Simulation summary

crystal & space group & functional & remark & B_0 [GPa] \\
\hline
SrAu2MgGe & Imm2 & PET-MAD-S 1.6 (machine-learned potential) & - & 66 \\
MgZn6Te7 & R3m & PET-OMat-S (machine-learned potential) & - & 39 \\
Ga7P4Sb3 & R3m & PET-OMat-S (machine-learned potential) & - & 57 \\
Cu3SbS4 & P-43m & optB88-vdW & - & 67 \\
RhIn2 & P4/mmm & DFT (PBEsol) & - & 110 \\
CuPtAg4 & C2/m & DFT (PBEsol) & - & 147 \\
SrMnRuP2 & I-4m2 & DFT (PBEsol) & not the ground state & 79 \\
TaVN2 & Pmma & DFT (PBEsol) & - & 340 \\